Calculated properties

Crystal & Space group & System & Method & Remark & Result \\
\hline
fluorinated α-Al2O3(0001), with 10.2 F per nm² & - & reaction Al(NMe2)* + F* + Ga(NMe2)3(g) → Al(NMe2)2* + GaF(NMe2)2(g) at a top Al atom (originally bonded to 3 F and 3 O), in a rebuilt form of the surface, 1.37 nm² cell & ωB97M-V//r2SCAN+rVV10 & not checked against measurements; the surface has many rebuilt forms, and lower ones may exist & ligand-uptake reaction energy -0.59 eV \\
reduced-density amorphous InGaZnO$_4$ (ρ = 5.53 g cm⁻³) & - & O atom (bonded to 2 In and 1 Zn; 3.71 Å from the defect) at interstitial H (charge +1; as a hydroxyl; nearest metals In at 2.7 Å, In at 2.8 Å, In at 3.0 Å, Ga at 3.2 Å and Ga at 3.3 Å) & HSE06 on r2SCAN geometries & such values missed their lab check; a learned potential made the glass; includes a lasting rearrangement of the glass & ¹⁷O quadrupole coupling C_Q (eQV_zz/h) 5.66 MHz \\
Al$_2$SbAs & P-4m2 & palladium at the aluminum position (Pd$_{Al}$), ordered alloy, under the most favorable growth conditions for the defect, Δμ_Pd = -1.36 eV and Δμ_Al = -0.48 eV relative to the elemental phases & r2SCAN+rVV10 with HSE06 band edges & not checked against measurements & defect formation energy ΔH$_D$,q (q = +1, E$_F$ = E$_V$) 2.30 eV; defect formation energy ΔH$_D$,q (q = 0, E$_F$ = E$_V$) 2.68 eV; defect formation energy ΔH$_D$,q (q = -1, E$_F$ = E$_V$) 3.54 eV; defect formation energy ΔH$_D$,q (q = -2, E$_F$ = E$_V$) 4.91 eV; defect formation energy ΔH$_D$,q (q = -3, E$_F$ = E$_V$) 7.05 eV; energy of defect formation with the Fermi level at the gap centre 2.68 eV \\
reaction Pt(CH3)2(Cp)* → Pt(CH3)(Cp)* + CH3* on Pt(111) & - & - & rev-vdW-DF2 & this method puts whole depositions too far uphill; an adsorbate's ring lies on the surface, and has nearly left its metal & reaction energy with each species adsorbed separately -0.25 eV \\
W in fcc Cu (at the Σ7 (321)[-111] STGB) & - & substitutional at Cu site, 4.18 solute atoms/nm² & r2SCAN meta-GGA & - & nearest-neighbour W–Cu spacing (minimum) 2.56 angstrom; Bader-analysis charge state of the tungsten solute (negative = electrons gained) 0.66 e; solute-induced expansion normal to the boundary (relative to the clean boundary) 0.00 angstrom \\
tetragonal GeO$_2$ & - & vacancy–arsenic defect pair (V$_{O}$–As$_{Ge}$), charge 0, spin 1/2, about Cs symmetry, nucleus: As with 5 O at 1.90 to 2.00 Å, part of the defect, 2.79 Å from the atom with the most spin & PBEsol on HSE06 geometries & this charge is never the stable one & ⁷⁵As nuclear quadrupole coupling constant -89.7 MHz; spin density integrated over the atom's Voronoi cell 0.088 electrons \\
the aqueous oxidation of the Si-C bond of SiF3-CH2SiH3 (a cluster model of SiC or SiCO) by HO2⁻ & - & 3 further explicit waters, etchant at 1 mol/L, multistep oxidation & ωB97M-V/SMD//B3LYP-D4 & this method missed its lab check & Gibbs free energy of the reactant complex relative to the separated reactants at 25 °C 24.2 kJ/mol; ΔG(INT1, adduct) at 25 °C relative to separated reactants -34.9 kJ/mol; ΔG$_{TS2}$ relative to the free reactants (Si-O bond forming, T = 25 °C) -11.4 kJ/mol; ΔG(separated reactants → adduct Int2) at 25 °C -11.5 kJ/mol; relative free energy of the product complex (PC) at 25 °C, with the sum of the isolated reactants set to zero -365.7 kJ/mol \\
α-cristobalite SiO$_2$(101) surface with 4.9 single silanol groups per nm² & - & band of the Si-O stretch of OH bonded to Si (mixed with the motion of the slab's own bonds; the higher in wavenumber of 2 such; 2 modes per cell) at the reacting site after the step O-H* + Mo(NtBu)2(NMe2)2 → O-Mo(NtBu)2(NMe2)* + HNMe2, computational cell 1.6 nm² in area & r2SCAN+rVV10 & the product may have lower forms & mean length of the bonds involved in the stretch 1.619 angstrom; interatomic force constant along the bond axis, from the Cartesian Hessian 27.2 eV/Å²; share of the assigned vibration in the band 75 % \\
CHOH adsorbed on Mo(321) with a precoverage of 3.6 N(CH$_3$)$_2$ nm⁻² & - & slab area 1.11 × 10⁻¹⁴ cm² per cell & rev-vdW-DF2 & an adsorbed state may be short-lived & minimum adsorbate–surface C–Mo distance 2.11 angstrom; minimum adsorbate–surface H–Mo distance 2.06 angstrom; minimum adsorbate–surface O–Mo distance 2.36 angstrom; C–H bond distance in the adsorbate 1.15 angstrom; C–O bond distance in the adsorbate 1.44 angstrom; O–H bond distance in the adsorbate 1.00 angstrom \\
TiN(111), with a full layer of O in the places of the next N, and H on one O in three & - & F atom (in CHF2; bonded to C; accepting an H bond from O; one of 2 alike) of reacted CF2 (turned into CHF2 (with H from the slab, on O)), coverage 1.08 per nm² & RPBE ΔSCF on r2SCAN+rVV10 geometries & its lab check passed, but had no case like this; an idealized termination; other products may be lower; the hole is probably overscreened in this small cell & F 1s binding energy (referenced to the Fermi level, calibrated to one measured line) 687.83 eV \\
Ti–N hydrolysis step in wet etching of surface-oxidized titanium nitride by aqueous acid (H$_3$O⁺ on the TiF$_3$-NH$_2$ cluster) & - & hydrolysis reaction, 3 additional explicit waters, etchant concentration 1 mol/L & B3LYP-D4/C-PCM & this method missed its lab check; the metal has fewer neighbors than in many solids, so may react far more easily than its film; the metal may hold too few waters; ωB97M-V's barriers on metals are below measured ones & Gibbs free energy increase at 25 °C between the two points that define the ωB97M-V barrier 71.1 kJ/mol \\
protonolysis reaction TiCl$_4$(g) + CH$_3$CH$_2$OH(g) → Ti(CH$_3$CH$_2$O)Cl$_3$(g) + HCl(g) & - & - & ωB97X-D3(BJ) & - & Ti–Cl interatomic distance for the bond that reacts in the first reactant 2.16 angstrom; Mayer bond index for the Ti-Cl bond that reacts in the first reactant 1.20; Hirshfeld partial charge on the Ti atom of the first reactant 0.42 e; R_H–O (reacting bond in reactant 2) 0.96 angstrom; MBO(H–O) for the reacting bond in the second reactant 0.98 \\
Ru & P6$_3$/mmc & substitutional sulfur dopant (S$_{Ru}$), 96-atom host supercell & r2SCAN meta-GGA & - & second-highest elastic dipole eigenvalue 1.9 eV; largest eigenvalue of the elastic dipole tensor 5.2 eV \\
NH$_2$/NH-terminated β-Si$_3$N$_4$(0001) (6.0 NH$_2$ nm⁻², 6.0 NH nm⁻²) & - & band of the antisymmetric C-H stretch of CH3 bonded to N (the lower in wavenumber of 2 such; 2 modes per cell) at the reacting site after the step N-Hf(NH2)(NMe2)2* + NH3 → N-Hf(NH2)2(NMe2)* + HNMe2 (earlier: Hf(NMe2)4 binds at N-H and loses NMe2 as HNMe2, then NH3 replaces the grafted group's NMe2 with NH2, releasing HNMe2), computational cell 1.5 nm² in area & DFT (PBEsol) & another conformer than in r2SCAN+rVV10; the product may have lower forms & mean length of the bonds involved in the stretch 1.114 angstrom \\
Si-I & - & chlorine–selenium defect pair (Cl$_{i}$–Se$_{Si}$), charge 0, spin 1/2, about Cs symmetry, nucleus: Si with 1 Cl at 2.06 Å and 3 Si at 2.32 to 2.33 Å, 4.76 Å from the atom with the most spin & PBEsol on HSE06 geometries & probably depends on the cell's size; sensitive to the k-mesh & spin density integrated over the atom's Voronoi cell 0.017 electrons \\
shorted ZrO$_2$ FeCAP (Pca21 phase, (001) orientation) with IrAl(110) on both sides & - & 8 cation planes thick, CsCl-type IrAl strained to fit the film, abrupt single-domain model, polarization counted from cubic fluorite, polarized from bottom to top, with one O moved from the film's outermost layer into the electrode at the top interface, one per 80 Å², neutral cell, planes counted from the interface that the polarization points away from & r2SCAN+rVV10 & not checked against measurements & shift of the local bands in cation layer 1 caused by the defect, measured from the Fermi energy -0.03 eV; shift of the local bands in cation layer 2 caused by the defect, measured from the Fermi energy -0.07 eV; shift of the local bands in cation layer 3 caused by the defect, measured from the Fermi energy -0.10 eV; shift of the local bands in cation layer 4 caused by the defect, measured from the Fermi energy -0.14 eV; shift of the local bands in cation layer 5 caused by the defect, measured from the Fermi energy -0.19 eV; shift of the local bands in cation layer 6 caused by the defect, measured from the Fermi energy -0.23 eV \\
ZrCl$_4$ adsorption on GaN(10-10) bearing Ga–NH$_2$ and N–H terminations, one per top atom & - & molecular adsorption, coverage 1.01 nm⁻² & r2SCAN+rVV10 & - & shortest Zr-N bond length between adsorbate and surface 2.35 angstrom; N-H(surf)···Cl hydrogen bond length (shortest, H···Cl) 2.46 angstrom; maximum adsorption-induced Zr–Cl bond length change 0.143 angstrom \\
gaseous GaMe2(NC4H8) & - & name: dimethyl(pyrrolidino)gallium & binary-encounter-Bethe (BEB) theory on G0W0 levels//ωB97X-D3(BJ) & not checked against measurements & total electron-impact ionization cross section at 10 eV 0.361 Å²; total electron-impact ionization cross section at 12 eV 1.13 Å²; total electron-impact ionization cross section at 15 eV 3.62 Å²; total electron-impact ionization cross section at 20 eV 8.84 Å²; total electron-impact ionization cross section at 30 eV 16.3 Å²; total electron-impact ionization cross section at 50 eV 22.2 Å² \\
aqueous cleavage of the Si-O bond of Si(OH)2-O in the ring Si(OH)2O(SiH2O)3 (a cluster model of SiO2) by HO2⁻ (keeping its O-O bond) & - & 3 added explicit waters, c(etchant) = 1 mol/L, along the associative path & PBE0-D3(BJ)/SMD//B3LYP-D4 & this method missed its lab check; the change with temperature is unreliable & log10 of the Eyring rate constant per bond (s⁻¹) at 80 °C and 1 M etchant 3.4 \\
ABC-type thermal ALD of CoAl (A = CoCp(CO)2, B = Al(CH$_3$)$_2$Cl, C = H$_2$) on CoAl(110) with Al/Co termination & - & doses: 10 Pa for 2 s then 100 Pa for 10 s then 100 Pa for 10 s, with 5 s purges & a mean-field microkinetic model on r2SCAN+rVV10//rev-vdW-DF2 (worse than guessing on published processes) & this model missed its lab check; the model has no sink for the precursor's carbon, so any that stays limits growth; the slab's lower magnetic state isn't used; no growth of CoAl; that may be false, as this functional puts deposition too far uphill & net growth per cycle (GPC) of Al at 300 °C 0.013 atoms/nm² \\
gas-phase reaction Ru(C2H5)Cp(CO)2 + SiH3NHSiH3 → Ru(N(SiH3)2)Cp(CO)2 + C2H6 & - & second reactant: a molecular model of an imide bridge; surface modeled: silicon nitride & ωB97M-V//ωB97X-D3(BJ) & not checked against measurements & ΔH$_r$(T = 298 K) -18.6 kJ/mol; Δ$_r$G(100 °C, 1 bar) -4.6 kJ/mol; Δ$_r$G(200 °C, 1 bar) -1.1 kJ/mol; Δ$_r$G(300 °C, 1 bar) 2.4 kJ/mol; Δ$_r$G(400 °C, 1 bar) 5.9 kJ/mol \\
(111) surface of germanium with every outermost atom terminated by a single hydrogen atom & - & etch step (*Ge)3Ge(OCH3) + H2O(g) → (*Ge)2Ge(OCH3)(OH) + *GeH (H2O breaking the Ge-Ge back bond), simulation box with 1.25 nm² in-plane area & r2SCAN+rVV10 & not checked against measurements & pre-reaction adsorption energy (negative = favorable) -0.35 eV; relative energy of the product (separated reactants = 0) 0.72 eV \\
amorphous mixed oxide of indium, gallium and zinc in the atomic proportions 10:1:1 & - & In atom (bonded to 5 O; 3.28 Å from the defect) at interstitial H (charge -1; as H on metal; nearest metals In at 1.8 Å, Zn at 2.7 Å, In at 2.9 Å, In at 3.3 Å and Ga at 3.3 Å) & r2SCAN meta-GGA & such values missed their lab check, which had only other elements; a learned potential made the glass; the structure isn't a minimum in HSE06; usually not the lowest form at this charge & indium-115 quadrupolar coupling C_Q 175 MHz; quadrupolar asymmetry 0.34 \\
amorphous mixed oxide of indium, gallium and zinc in the atomic proportions 2:3:1 & - & O atom (bonded to 1 In and 2 Ga; 3.69 Å from the defect) at interstitial H (charge +1; as a hydroxyl; nearest metals Ga at 2.4 Å, Ga at 2.7 Å, Ga at 2.7 Å, Ga at 3.4 Å and In at 3.5 Å) & r2SCAN meta-GGA & such values missed their lab check; a learned potential made the glass; the sign means little, as η is near 1 & ¹⁷O quadrupole coupling C_Q (eQV_zz/h) 4.26 MHz; quadrupolar asymmetry 0.99 \\
amorphous mixed oxide of indium, gallium and zinc in the atomic proportions 1:4:1 & - & Ga atom (neighbours O at 1.83, 1.89 and 1.91 Å; H at 1.55 Å; nearest metal Zn at 3.12 Å; 1.55 Å from the defect) at an O vacancy with one H 2.5 Å away (charge +1; as H on metal; the missing O was bonded to 3 Ga; the metals nearest to the vacant site are Ga at 1.8 Å, Ga at 2.2 Å, Ga at 2.3 Å, Zn at 2.8 Å and Ga at 3.1 Å) & r2SCAN meta-GGA & not checked against measurements; a learned potential made the glass; without the cell's charged background, about 0.2 eV higher per unit of positive charge; with the core hole its sign may differ & initial-state Ga 1s core-level binding energy shift relative to the Ga average in the defect-free film -0.16 eV; initial-state Ga 1s core-level binding energy shift relative to the same atom in the defect-free structure -0.43 eV \\
OH-terminated amorphous HfO$_2$ (6.7 OH nm⁻²) & - & surface O atom (bonded to 2 H and Hf; donating 2 H bonds to Cl; 0.2 Å above the adsorbate-free surface's top heavy atom) beside intact adsorbed WCl6, coverage = 0.84/nm2 & HSE06 ΔSCF on r2SCAN+rVV10 geometries & its lab check passed, but had no case like this; one small patch, and a learned potential made the glass; at best metastable, as a reacted form is lower; a bond of the surface opens & O 1s binding energy (referenced to the vacuum level of the adsorbate-free surface, calibrated to one measured line) 537.76 eV; oxygen 1s core-electron binding energy shift (ΔCEBE) from the same level in the substrate 3.41 eV \\
the reaction Al(CH2CHCH2)I2* → AlI2* + CH2CHCH2* on Al-terminated NiAl(100) & - & - & harmonic transition-state theory on optB88-vdW//rev-vdW-DF2 & the same calculation in rev-vdW-DF2 missed its lab check on barriers & lg(k$_{fwd}$/s⁻¹) at 200 °C 7.8; lg(k$_{fwd}$/s⁻¹) at 300 °C 8.6; lg(k$_{fwd}$/s⁻¹) at 400 °C 9.2; log10 of the reactive sticking coefficient at 300 °C 0.0 \\
P-4m2 InAlP$_2$ doped with 1.4×10^21 cm^-3 Si on P sites (6.25% substitution) & - & ordered alloy, neutral dopants in a periodic supercell, undoped r2SCAN lattice parameters, without SOC & TASK on r2SCAN geometries & the same calculation in HSE06 missed its lab check; the band edge that is followed isn't the host's outermost in this method & computed shift in band-gap energy when the undoped host is given as many holes, balanced by a uniform negative background charge 0.064 eV \\
ZnO in the NaCl (B1) structure with 12.5% yttrium on the metal sites and compensating metal vacancies on 6.25% of them & - & fully relaxed, single Zn$_{39}$Y$_6$O$_{48}$ SQS & HSE06 on r2SCAN+rVV10 geometries & the same calculation in r2SCAN+rVV10 missed its lab check & ΔE vs. wurtzite (B4) 124.9 meV per formula unit \\
amorphous mixed oxide of indium, gallium and zinc in the atomic proportions 2:1:3 & - & O atom (bonded to 2 In and 2 Zn; 3.29 Å from the defect) at an O vacancy holding one H (charge +1; as H on metal; the missing O was bonded to 2 In and 2 Zn; nearest metals Zn at 1.8 Å, In at 2.0 Å, In at 2.5 Å, Zn at 2.7 Å and In at 3.5 Å) & r2SCAN meta-GGA & such values missed their lab check; a learned potential made the glass; the sign means little, as η is near 1 & ¹⁷O quadrupole coupling C_Q (eQV_zz/h) -1.77 MHz; quadrupolar asymmetry 0.98 \\
InAl$_3$P$_4$ & P-43m & nickel at the aluminum position (Ni$_{Al}$), alloy with an ordered atomic arrangement & DD-RSH-CAM & this method missed its lab check on levels & free-to-bound emission linewidth at 300 K (electron capture in charge state 0) 0.23 eV \\
amorphous SiO$_2$ with a monoclinic HfO$_2$(001) overlayer & - & O atom (bonded to 4 Hf at 2.08 to 2.27 Å; 2.6 Å from the defect's centre; 2.5 Å into the monoclinic HfO2 from the interface) at an O vacancy (charge +2; 3.4 Å into the monoclinic HfO2 from the interface) in a stack & HSE06 ΔSCF & atoms' shifts narrowly missed their lab check; one small model of the interface; atoms move off their sites; the defect has rebonded away from its first site & ΔBE of O 1s (reference: mean line inside monoclinic HfO$_2$, defect absent) 1.06 eV \\